Calculated properties

## tetragonal Cu4YP2 (P42/mnm)
r2SCAN results
real part of the relative permittivity at 633 nm: 5.6
ε″(633 nm): 13